Task: estimate the r²SCAN result for Sr₂CrO₅ (#12).
Answer: strongest IR peak position 857 cm^-1, absolute infrared intensity of the most intense band 867 km/mol, total infrared absorption intensity 4392 km/mol and highest longitudinal-optic (LO) polar mode frequency 993 cm^-1

Q: What does r²SCAN give for Ba₂SrWO₆ (#148)?
A: The strongest IR peak position is 556 cm^-1, the absolute infrared intensity of the most intense band is 2842 km/mol, the total infrared absorption intensity is 10340 km/mol and the highest longitudinal-optic (LO) polar mode frequency is 698 cm^-1.

Q: What does r2SCAN+rVV10 and r2SCAN give for Ba₂P₇Br (#11)?
A: The strongest IR peak position is 116 cm^-1, the absolute infrared intensity of the most intense band is 164 km/mol, the total infrared absorption intensity is 984 km/mol and the highest longitudinal-optic (LO) polar mode frequency is 481 cm^-1.

Task: estimate the r²SCAN result for RbSnIO₆ (#182).
Answer: strongest IR peak position 540 cm^-1, absolute infrared intensity of the most intense band 2431 km/mol, total infrared absorption intensity 4345 km/mol and highest longitudinal-optic (LO) polar mode frequency 709 cm^-1

Task: estimate the r2SCAN+rVV10 and r2SCAN result for GeAs₂ (germanium diarsenide) (#55).
Answer: strongest IR peak position 262 cm^-1, absolute infrared intensity of the most intense band 71.1 km/mol, total infrared absorption intensity 164 km/mol and highest longitudinal-optic (LO) polar mode frequency 300 cm^-1

Q: What does r2SCAN+U and HSE06 give for Sr₃ZrV₂O₉ (#5)?
A: The strongest IR peak position is 265 cm^-1, the absolute infrared intensity of the most intense band is 2738 km/mol, the total infrared absorption intensity is 24750 km/mol and the highest longitudinal-optic (LO) polar mode frequency is 843 cm^-1.

Task: estimate the r2SCAN+U and HSE06 result for alpha-KMo₂O₂(PO₄)(P₂O₇).
Answer: strongest IR peak position 982 cm^-1, absolute infrared intensity of the most intense band 3644 km/mol, total infrared absorption intensity 16126 km/mol and highest longitudinal-optic (LO) polar mode frequency 1259 cm^-1

Q: What does r²SCAN give for CsNb(PO₄)₂ (#12)?
A: The strongest IR peak position is 873 cm^-1, the absolute infrared intensity of the most intense band is 4424 km/mol, the total infrared absorption intensity is 15581 km/mol and the highest longitudinal-optic (LO) polar mode frequency is 1282 cm^-1.

Task: estimate the r2SCAN+U and HSE06 result for FeSn(PO₄)₂ (#11).
Answer: strongest IR peak position 892 cm^-1, absolute infrared intensity of the most intense band 1715 km/mol, total infrared absorption intensity 8618 km/mol and highest longitudinal-optic (LO) polar mode frequency 1277 cm^-1

Task: estimate the r2SCAN+rVV10 and r2SCAN result for Zr3TiS8 (R-3m).
Answer: strongest IR peak position 140 cm^-1, absolute infrared intensity of the most intense band 6440 km/mol, total infrared absorption intensity 11862 km/mol and highest longitudinal-optic (LO) polar mode frequency 359 cm^-1

Task: estimate the r²SCAN result for KCa12Si4O18(SO4)2F (R-3m).
Answer: strongest IR peak position 951 cm^-1, absolute infrared intensity of the most intense band 4060 km/mol, total infrared absorption intensity 27594 km/mol and highest longitudinal-optic (LO) polar mode frequency 1169 cm^-1

Task: estimate the r²SCAN result for ErAgS₂ (#109).
Answer: strongest IR peak position 266 cm^-1, absolute infrared intensity of the most intense band 497 km/mol, total infrared absorption intensity 1786 km/mol and highest longitudinal-optic (LO) polar mode frequency 325 cm^-1

Q: What does r2SCAN+rVV10 and PBEsol+U give for 2H-chromium disulfide?
A: The strongest IR peak position is 399 cm^-1, the absolute infrared intensity of the most intense band is 260 km/mol, the total infrared absorption intensity is 262 km/mol and the highest longitudinal-optic (LO) polar mode frequency is 460 cm^-1.

Q: What does r²SCAN give for CaMg₁₄ZnO₁₆ (#123)?
A: The strongest IR peak position is 342 cm^-1, the absolute infrared intensity of the most intense band is 5502 km/mol, the total infrared absorption intensity is 19617 km/mol and the highest longitudinal-optic (LO) polar mode frequency is 730 cm^-1.

Task: estimate the r²SCAN result for HgCdO₂ (#12).
Answer: strongest IR peak position 595 cm^-1, absolute infrared intensity of the most intense band 1075 km/mol, total infrared absorption intensity 1778 km/mol and highest longitudinal-optic (LO) polar mode frequency 701 cm^-1

Q: What does r²SCAN give for NaCuZrS₃ (#63)?
A: The strongest IR peak position is 147 cm^-1, the absolute infrared intensity of the most intense band is 1496 km/mol, the total infrared absorption intensity is 3477 km/mol and the highest longitudinal-optic (LO) polar mode frequency is 341 cm^-1.

Task: estimate the r²SCAN result for La₂HfN₂Se₂ (#139).
Answer: strongest IR peak position 33 cm^-1, absolute infrared intensity of the most intense band 5215 km/mol, total infrared absorption intensity 11321 km/mol and highest longitudinal-optic (LO) polar mode frequency 625 cm^-1

Q: What does r²SCAN give for K₂Mg(CO₃)₂ (potassium magnesium carbonate) (#166)?
A: The strongest IR peak position is 1443 cm^-1, the absolute infrared intensity of the most intense band is 4996 km/mol, the total infrared absorption intensity is 6866 km/mol and the highest longitudinal-optic (LO) polar mode frequency is 1569 cm^-1.

Q: What does r²SCAN give for BaMg₂O₃ (#71)?
A: The strongest IR peak position is 447 cm^-1, the absolute infrared intensity of the most intense band is 877 km/mol, the total infrared absorption intensity is 3659 km/mol and the highest longitudinal-optic (LO) polar mode frequency is 629 cm^-1.

Q: What does r2SCAN+rVV10 and r2SCAN give for Bi₄Te₅S (#8)?
A: The strongest IR peak position is 64 cm^-1, the absolute infrared intensity of the most intense band is 1149 km/mol, the total infrared absorption intensity is 6226 km/mol and the highest longitudinal-optic (LO) polar mode frequency is 218 cm^-1.

Task: estimate the r2SCAN+U and HSE06 result for Cu₃Fe₄V₆O₂₄ (#1).
Answer: strongest IR peak position 674 cm^-1, absolute infrared intensity of the most intense band 8919 km/mol, total infrared absorption intensity 45719 km/mol and highest longitudinal-optic (LO) polar mode frequency 1032 cm^-1

Task: estimate the r2SCAN+U and HSE06 result for BaMo₂(P₂O₇)₂ (#15).
Answer: strongest IR peak position 1136 cm^-1, absolute infrared intensity of the most intense band 2163 km/mol, total infrared absorption intensity 17028 km/mol and highest longitudinal-optic (LO) polar mode frequency 1244 cm^-1

Task: estimate the r²SCAN result for luzonite-type InGa₃N₄.
Answer: strongest IR peak position 516 cm^-1, absolute infrared intensity of the most intense band 7414 km/mol, total infrared absorption intensity 7463 km/mol and highest longitudinal-optic (LO) polar mode frequency 688 cm^-1

Q: What does r²SCAN give for NaBO2 (R-3c)?
A: The strongest IR peak position is 1456 cm^-1, the absolute infrared intensity of the most intense band is 1001 km/mol, the total infrared absorption intensity is 2309 km/mol and the highest longitudinal-optic (LO) polar mode frequency is 1561 cm^-1.